At the r²SCAN+rVV10 with HSE06 band edges level, trigonal Er2O2Se(0001) on an A-Nd2O3(0001) substrate (remark: 4f levels left out) shows an Ev(Er2O2Se) - Ev(Nd2O3) of 2.37 eV and an Ec(Er2O2Se) - Ec(Nd2O3) of 0.0764 eV.
At the r²SCAN+rVV10 with HSE06 band edges level, monoclinic Ba2TiO4(010) on a monoclinic Al2O3(100) substrate shows an Ev(Ba2TiO4) - Ev(Al2O3) of 1.39 eV and an Ec(Ba2TiO4) - Ec(Al2O3) of 0.521 eV.
According to r²SCAN+rVV10 with HSE06 band edges, hexagonal CdSe(10-10) on a tetragonal Y2Ge2O7(100) substrate has an Ev(CdSe) - Ev(Y2Ge2O7) of 3.21 eV and an Ec(CdSe) - Ec(Y2Ge2O7) of -1.16 eV.
At the r²SCAN+rVV10 with HSE06 band edges level, rhombohedral InF3(0001) on a rhombohedral IrF3(0001) substrate shows an Ev(InF3) - Ev(IrF3) of -4.20 eV and an Ec(InF3) - Ec(IrF3) of -0.992 eV.
At the r²SCAN+rVV10 with HSE06 band edges level, rhombohedral InF3(01-12) on a trigonal Mg3Nb6O11(0001) substrate shows an Ev(InF3) - Ev(Mg3Nb6O11) of -5.95 eV and an Ec(InF3) - Ec(Mg3Nb6O11) of -0.693 eV.
At the r²SCAN+rVV10 with HSE06 band edges level, R-3m KLaS2(10-14) on Fm-3m SrS(100) shows an Ev(KLaS2) - Ev(SrS) of -0.0867 eV and an Ec(KLaS2) - Ec(SrS) of -0.0576 eV.
According to r²SCAN+rVV10 with HSE06 band edges, C2221 BaNb2O6(010) on I4/m Ga2Te5(101) has an Ev(BaNb2O6) - Ev(Ga2Te5) of -3.70 eV and an Ec(BaNb2O6) - Ec(Ga2Te5) of -0.854 eV.
According to r²SCAN+rVV10 with HSE06 band edges, trigonal La2O3(0001) on a cubic PbTiO3(100) substrate has an Ev(La2O3) - Ev(PbTiO3) of -0.451 eV and an Ec(La2O3) - Ec(PbTiO3) of 2.12 eV.
At the r²SCAN+rVV10 with HSE06 band edges level, I-42d AgAlSe2(101) on F-43m GaSb(110) shows an Ev(AgAlSe2) - Ev(GaSb) of -1.52 eV and an Ec(AgAlSe2) - Ec(GaSb) of 0.177 eV.
According to r²SCAN+rVV10 with HSE06 band edges, Fm-3m KI(100) on Fd-3m Si(100) has an Ev(KI) - Ev(Si) of -1.63 eV and an Ec(KI) - Ec(Si) of 1.96 eV.
At the r²SCAN+rVV10 with HSE06 band edges level, monoclinic Al2O3(100) on a cubic GaP(110) substrate shows an Ev(Al2O3) - Ev(GaP) of -1.85 eV and an Ec(Al2O3) - Ec(GaP) of 2.58 eV.
According to r²SCAN+rVV10 with HSE06 band edges, orthorhombic LaYO3(100) on a tetragonal BaTiO3(110) substrate has an Ev(LaYO3) - Ev(BaTiO3) of -0.362 eV and an Ec(LaYO3) - Ec(BaTiO3) of 2.71 eV.
At the r²SCAN+rVV10 with HSE06 band edges level, cubic CdS(110) on an orthorhombic OsAs2(010) substrate shows an Ev(CdS) - Ev(OsAs2) of -0.728 eV and an Ec(CdS) - Ec(OsAs2) of 0.128 eV.
At the r²SCAN+rVV10 with HSE06 band edges level, rhombohedral Bi2Te3(0001) on a β-BaO2H2(001) substrate shows an Ev(Bi2Te3) - Ev(BaO2H2) of 0.513 eV and an Ec(Bi2Te3) - Ec(BaO2H2) of -5.70 eV.
According to r²SCAN+rVV10 with HSE06 band edges, B1 MgO(100) on a tetragonal BaSe3(100) substrate has an Ev(MgO) - Ev(BaSe3) of -0.942 eV and an Ec(MgO) - Ec(BaSe3) of 3.89 eV.
At the r²SCAN+rVV10 with HSE06 band edges level, orthorhombic BaMgF4(010) on a B1 MgO(100) substrate shows an Ev(BaMgF4) - Ev(MgO) of -4.11 eV and an Ec(BaMgF4) - Ec(MgO) of -1.33 eV.
According to r²SCAN+rVV10 with HSE06 band edges, rhombohedral LaCuO2(01-12) on a cubic BaSnO3(100) substrate has an Ev(LaCuO2) - Ev(BaSnO3) of 0.980 eV and an Ec(LaCuO2) - Ec(BaSnO3) of 2.21 eV.
According to r²SCAN+rVV10 with HSE06 band edges, trigonal HfS2(0001) on a hexagonal MoTe2(0001) substrate has an Ev(HfS2) - Ev(MoTe2) of -1.05 eV and an Ec(HfS2) - Ec(MoTe2) of -0.410 eV.
According to r²SCAN+rVV10 with HSE06 band edges, rhombohedral NaYS2(10-14) on a cubic BaS(100) substrate has an Ev(NaYS2) - Ev(BaS) of -0.0115 eV and an Ec(NaYS2) - Ec(BaS) of 0.105 eV.
At the r²SCAN+rVV10 with HSE06 band edges level, tetragonal RbAgO(100) on a tetragonal CuInSe2(103) substrate shows an Ev(RbAgO) - Ev(CuInSe2) of -0.526 eV and an Ec(RbAgO) - Ec(CuInSe2) of 1.61 eV.
At the r²SCAN+rVV10 with HSE06 band edges level, tetragonal AgGaS2(110) on a SiO2(101) [P4_12_12] substrate shows an Ev(AgGaS2) - Ev(SiO2) of 3.06 eV and an Ec(AgGaS2) - Ec(SiO2) of -2.23 eV.
According to r²SCAN+rVV10 with HSE06 band edges, hexagonal CdSe(11-20) on a zinc-blende BN(110) substrate has an Ev(CdSe) - Ev(BN) of 1.14 eV and an Ec(CdSe) - Ec(BN) of -3.20 eV.
At the r²SCAN+rVV10 with HSE06 band edges level, tetragonal AlInP2(001) [zincblende (100)] on a tetragonal PrOBr(001) substrate (remark: 4f levels left out) shows an Ev(AlInP2) - Ev(PrOBr) of 2.45 eV and an Ec(AlInP2) - Ec(PrOBr) of -0.738 eV.
According to r²SCAN+rVV10 with HSE06 band edges, β-BaO2H2(10-1) on a hexagonal PbI2(0001) [4H polytype] substrate has an Ev(BaO2H2) - Ev(PbI2) of -1.33 eV and an Ec(BaO2H2) - Ec(PbI2) of 2.95 eV.
At the r²SCAN+rVV10 with HSE06 band edges level, polar orthorhombic ZrO2(100) on a rhombohedral SnSb2Te4(0001) substrate shows an Ev(ZrO2) - Ev(SnSb2Te4) of -3.12 eV and an Ec(ZrO2) - Ec(SnSb2Te4) of 2.16 eV.
According to r²SCAN+rVV10 with HSE06 band edges, cubic Rb2O(110) on a trigonal SiO2(01-11) substrate, coincidence cell 4 has an Ev(Rb2O) - Ev(SiO2) of 2.64 eV and an Ec(Rb2O) - Ec(SiO2) of -2.47 eV.
At the r²SCAN+rVV10 with HSE06 band edges level, tetragonal AgInSe2(110) on a cubic Mg2Sn(110) substrate shows an Ev(AgInSe2) - Ev(Mg2Sn) of -1.11 eV and an Ec(AgInSe2) - Ec(Mg2Sn) of -0.269 eV.
According to r²SCAN+rVV10 with HSE06 band edges, trigonal BaSb2O6(11-20) on a cubic BaSnO3(100) substrate has an Ev(BaSb2O6) - Ev(BaSnO3) of -0.802 eV and an Ec(BaSb2O6) - Ec(BaSnO3) of 1.48 eV.
At the r²SCAN+rVV10 with HSE06 band edges level, cubic CdSe(110) on an orthorhombic SrH2(011) substrate shows an Ev(CdSe) - Ev(SrH2) of 1.05 eV and an Ec(CdSe) - Ec(SrH2) of -1.77 eV.
According to r²SCAN+rVV10 with HSE06 band edges, trigonal SrZn2P2(0001) on a cubic MgS(100) substrate, coincidence cell 2 has an Ev(SrZn2P2) - Ev(MgS) of 1.79 eV and an Ec(SrZn2P2) - Ec(MgS) of -0.594 eV.
At the r²SCAN+rVV10 with HSE06 band edges level, cubic RuSe2(100) on a spinel ZnCr2O4(100) substrate shows an Ev(RuSe2) - Ev(ZnCr2O4) of 0.908 eV and an Ec(RuSe2) - Ec(ZnCr2O4) of -2.12 eV.
At the r²SCAN+rVV10 with HSE06 band edges level, trigonal Rb2PtC2(10-10) on a triclinic HfZrO4(001) [baddeleyite (001)] substrate shows an Ev(Rb2PtC2) - Ev(HfZrO4) of 5.17 eV and an Ec(Rb2PtC2) - Ec(HfZrO4) of 1.29 eV.